Simulation summary

## La2Ir5B2 (space group R-3m, No. 166)
r2SCAN results
E_form: -0.8 eV/atom

## Ta6RuRh (space group I4/mmm, No. 139)
r2SCAN results
E_form: -0.3 eV/atom